Simulation summary

HSE predicts that He migration by the interstitial mechanism in zinc-blende AlAs (F-43m) (path: the lowest for long-range travel, charge 0) (remark: not checked against measurements) has a ΔP_min, lowest principal value of the transition-state elastic dipole tensor less the orientational average of the ground-state one (P > 0 for expansion) of -2.1 eV, an intermediate principal value of the saddle-point elastic dipole tensor relative to the orientation-averaged ground state (positive = expansive) of 3.0 eV and a highest principal value of the activation elastic dipole tensor (saddle point minus orientation-averaged ground state, positive for expansion) of 3.0 eV.

r²SCAN predicts that Ta migration by the interstitial mechanism in cubic BAs (F-43m) (path: the lowest for long-range travel, charge 0) (remark: a rival form or path lies close; not checked against measurements) has a ΔP_min, lowest principal value of the transition-state elastic dipole tensor less the orientational average of the ground-state one (P > 0 for expansion) of -8.6 eV, an intermediate principal value of the saddle-point elastic dipole tensor relative to the orientation-averaged ground state (positive = expansive) of -2.1 eV and a highest principal value of the activation elastic dipole tensor (saddle point minus orientation-averaged ground state, positive for expansion) of 31.6 eV.

HSE gives interstitial Be (Be_i) diffusion in AsGa (path: the lowest for long-range travel, charge +2) (remark: the same calculation in r2SCAN missed its lab check) a ΔP_min, lowest principal value of the transition-state elastic dipole tensor less the orientational average of the ground-state one (P > 0 for expansion) of -1.9 eV, an intermediate principal value of the saddle-point elastic dipole tensor relative to the orientation-averaged ground state (positive = expansive) of -1.8 eV and a highest principal value of the activation elastic dipole tensor (saddle point minus orientation-averaged ground state, positive for expansion) of 2.7 eV.

r²SCAN predicts that interstitial Co (Co_i) diffusion in C-type O3Sc2 (path: the lowest for long-range travel, charge +1) (remark: the supercell may bias an open shell's anisotropy; not checked against measurements) has a ΔP_min, lowest principal value of the transition-state elastic dipole tensor less the orientational average of the ground-state one (P > 0 for expansion) of -2.8 eV, an intermediate principal value of the saddle-point elastic dipole tensor relative to the orientation-averaged ground state (positive = expansive) of 7.7 eV and a highest principal value of the activation elastic dipole tensor (saddle point minus orientation-averaged ground state, positive for expansion) of 9.3 eV.

HSE predicts that interstitial Al (Al_i) diffusion in N2OSi2 (Cmc2_1) (path: the lowest for long-range travel along one line, charge +3) (remark: not checked against measurements) has a ΔP_min, lowest principal value of the transition-state elastic dipole tensor less the orientational average of the ground-state one (P > 0 for expansion) of 0.8 eV, an intermediate principal value of the saddle-point elastic dipole tensor relative to the orientation-averaged ground state (positive = expansive) of 12.4 eV and a highest principal value of the activation elastic dipole tensor (saddle point minus orientation-averaged ground state, positive for expansion) of 19.8 eV.

r²SCAN predicts that Br migration by the interstitial mechanism in CaF2 (Fm-3m) (path: the lowest for long-range travel, charge +1) (remark: not checked against measurements) has a ΔP_min, lowest principal value of the transition-state elastic dipole tensor less the orientational average of the ground-state one (P > 0 for expansion) of -5.7 eV, an intermediate principal value of the saddle-point elastic dipole tensor relative to the orientation-averaged ground state (positive = expansive) of -1.8 eV and a highest principal value of the activation elastic dipole tensor (saddle point minus orientation-averaged ground state, positive for expansion) of 0.5 eV.

GGA-PBEsol gives interstitial Pd (Pd_i) diffusion in Cu2O (Pn-3m) (path: the lowest for long-range travel, charge 0) (remark: a rival form or path lies close; not checked against measurements) a ΔP_min, lowest principal value of the transition-state elastic dipole tensor less the orientational average of the ground-state one (P > 0 for expansion) of -2.8 eV, an intermediate principal value of the saddle-point elastic dipole tensor relative to the orientation-averaged ground state (positive = expansive) of -1.9 eV and a highest principal value of the activation elastic dipole tensor (saddle point minus orientation-averaged ground state, positive for expansion) of 5.2 eV.

RPBE gives Ti migration by the vacancy mechanism in Ta (Im-3m) (path: the lowest for long-range travel, on Ta's site, paired with a vacancy of Ta) (remark: a rival form or path lies close; the same calculation in PBEsol missed its lab check) a ΔP_min, lowest principal value of the transition-state elastic dipole tensor less the orientational average of the ground-state one (P > 0 for expansion) of -3.2 eV, an intermediate principal value of the saddle-point elastic dipole tensor relative to the orientation-averaged ground state (positive = expansive) of 1.1 eV and a highest principal value of the activation elastic dipole tensor (saddle point minus orientation-averaged ground state, positive for expansion) of 1.7 eV.

GGA-PBEsol gives interstitial Ge (Ge_i) diffusion in O4SiZr (I4_1/amd) (path: the lowest for long-range travel along one line, charge +4) (remark: depends on the cell's size; a rival form or path lies close; not checked against measurements) a ΔP_min, lowest principal value of the transition-state elastic dipole tensor less the orientational average of the ground-state one (P > 0 for expansion) of -9.7 eV, an intermediate principal value of the saddle-point elastic dipole tensor relative to the orientation-averaged ground state (positive = expansive) of -7.3 eV and a highest principal value of the activation elastic dipole tensor (saddle point minus orientation-averaged ground state, positive for expansion) of 4.7 eV.

GGA-PBEsol predicts that interstitial C (C_i) diffusion in InP (path: the lowest for long-range travel, charge 0) (remark: a change of spin could lower the barrier; the same calculation in r2SCAN missed its lab check) has a ΔP_min, lowest principal value of the transition-state elastic dipole tensor less the orientational average of the ground-state one (P > 0 for expansion) of -4.2 eV, an intermediate principal value of the saddle-point elastic dipole tensor relative to the orientation-averaged ground state (positive = expansive) of -1.9 eV and a highest principal value of the activation elastic dipole tensor (saddle point minus orientation-averaged ground state, positive for expansion) of 5.3 eV.

r²SCAN gives interstitial Cr (Cr_i) diffusion in zinc-blende SZn (path: the lowest for long-range travel, charge +1) (remark: not checked against measurements) a ΔP_min, lowest principal value of the transition-state elastic dipole tensor less the orientational average of the ground-state one (P > 0 for expansion) of -0.5 eV, an intermediate principal value of the saddle-point elastic dipole tensor relative to the orientation-averaged ground state (positive = expansive) of 3.4 eV and a highest principal value of the activation elastic dipole tensor (saddle point minus orientation-averaged ground state, positive for expansion) of 3.4 eV.

r²SCAN predicts that interstitial Ti (Ti_i) diffusion in GaP (path: the lowest for long-range travel, charge +1) (remark: not checked against measurements) has a ΔP_min, lowest principal value of the transition-state elastic dipole tensor less the orientational average of the ground-state one (P > 0 for expansion) of 1.9 eV, an intermediate principal value of the saddle-point elastic dipole tensor relative to the orientation-averaged ground state (positive = expansive) of 6.1 eV and a highest principal value of the activation elastic dipole tensor (saddle point minus orientation-averaged ground state, positive for expansion) of 8.8 eV.

GGA-PBEsol gives interstitial Si (Si_i) diffusion in zinc-blende BN (path: the lowest for long-range travel, charge +2) (remark: a rival form or path lies close; not checked against measurements) a ΔP_min, lowest principal value of the transition-state elastic dipole tensor less the orientational average of the ground-state one (P > 0 for expansion) of -16.2 eV, an intermediate principal value of the saddle-point elastic dipole tensor relative to the orientation-averaged ground state (positive = expansive) of -12.0 eV and a highest principal value of the activation elastic dipole tensor (saddle point minus orientation-averaged ground state, positive for expansion) of 16.9 eV.

GGA-PBEsol predicts that vacancy-mediated Ca diffusion on the Mg sublattice in MgO (path: the lowest for long-range travel, charge -2) (remark: not checked against measurements) has a ΔP_min, lowest principal value of the transition-state elastic dipole tensor less the orientational average of the ground-state one (P > 0 for expansion) of -6.1 eV, an intermediate principal value of the saddle-point elastic dipole tensor relative to the orientation-averaged ground state (positive = expansive) of -3.5 eV and a highest principal value of the activation elastic dipole tensor (saddle point minus orientation-averaged ground state, positive for expansion) of 18.9 eV.

r²SCAN predicts that interstitial Fe (Fe_i) diffusion in hafnon (HfO4Si) (path: the lowest for long-range travel along one line, charge 0) (remark: the supercell may bias an open shell's anisotropy; not checked against measurements) has a ΔP_min, lowest principal value of the transition-state elastic dipole tensor less the orientational average of the ground-state one (P > 0 for expansion) of 0.3 eV, an intermediate principal value of the saddle-point elastic dipole tensor relative to the orientation-averaged ground state (positive = expansive) of 1.0 eV and a highest principal value of the activation elastic dipole tensor (saddle point minus orientation-averaged ground state, positive for expansion) of 4.2 eV.

GGA-PBEsol gives interstitial Ru (Ru_i) diffusion in diamond (C) (path: the lowest for long-range travel, charge 0) (remark: a change of spin could lower the barrier; a rival form or path lies close; the same calculation in r2SCAN missed its lab check) a ΔP_min, lowest principal value of the transition-state elastic dipole tensor less the orientational average of the ground-state one (P > 0 for expansion) of -25.8 eV, an intermediate principal value of the saddle-point elastic dipole tensor relative to the orientation-averaged ground state (positive = expansive) of 8.8 eV and a highest principal value of the activation elastic dipole tensor (saddle point minus orientation-averaged ground state, positive for expansion) of 23.8 eV.